DFT results

## Sc5AlN6 in Pmmm, neutral Al vacancy, 48-atom cell, from the pure elements
PET-OMat-S (machine-learned potential) results
E_form: 6.76 eV

## CdAl4As4Se in No. 160, (11-20) surface, 4.0 Å film
HSE06 results
mean distance to the closest neighbouring atom: 2.397 Å
vertical distance between the film's topmost and bottommost nuclei: 2.586 Å
min. internuclear distance: 2.359 Å

## K2SnBr4 in C2/m, (100) surface, 12.4 Å film
HSEsol results
CBM depth below vacuum: 3.34 eV

## SrAuP in No. 47
LAK results
remark: doubtful: it includes the strain energy of another functional's geometry
ΔEf: -0.87 eV per atom

## L21 NbCo2Ga, (1 1 0) surface, 6.2 Å film
CHGNet 0.3.0 (machine-learned potential) results
specific surface energy: 1.19 J/m2

## Cd6Se5Te in No. 157, (10-10) surface, 19.6 Å film
HSE06 results
theoretical smallest direct gap: 1.886 eV

## Y3GeTe2 in C2/m, Sc substituting for Y (site 2 of 2), 1 in 18
r2SCAN results
substitution energy E_sub: 0.63 eV

## Ga6AlSb7 in R3, neutral Sb vacancy (site 3 of 3), 28-atom cell
PBEsol results
remark: doubtful
net μ_spin per cell: 0.204 μB
maximum site-projected spin moment: 0.014 μB

## Ti8C3N2 in No. 12, neutral antisite C on the N sublattice (CN), 26-atom cell
HISS results
density of states within about 0.4 eV of the Fermi energy: 0.327 states/eV per atom

## Ga2AlBAs4 in R3m, (11-20) surface, 3.9 Å film
BEEF-vdW results
remark: doubtful: it includes the strain energy of another functional's geometry
specific surface energy: 0.42 J/m2

## YIr4Ge6 in No. 121, neutral native Y interstitial (Y_{i}), 33-atom cell, from the pure elements
r2SCAN results
remark: doubtful
E_form: 0.97 eV

## Pb5S2Se2Te in Cm
HISS+SOC results
remark: doubtful: the cell's symmetry or starting geometry may have kept it from a lower structure
theoretical maximum bandgap in the neighbourhood of the Fermi energy: 0.286 eV
theoretical HOMO-LUMO gap: 0.286 eV

## Fe2Zr3Si4, thin film exposing the (010) face, about 8 Å thick (on the ordered crystal's own axes), with Co for the outermost Fe
HSE06 results
density of states within about 0.2 eV of the Fermi energy: 0.285 states/eV per atom
electron spin polarization in an energy window around EF: -2.61 %
maximum site-projected spin moment: 2.268 μB

## AgGaP2S6 in C2, sheet, 2 layers
LDA results
CBM depth below vacuum: 4.76 eV

## V5Mo3 in P4/mmm, (110) surface, 10.7 Å film
HSE06 results
density of states within about 0.2 eV of the Fermi energy: 0.658 states/eV per atom

## MoP in No. 156, Pt substituting for Mo (PtMo), 1 in 18
LDA results
density of states within about 0.4 eV of the Fermi energy: 0.405 states/eV per atom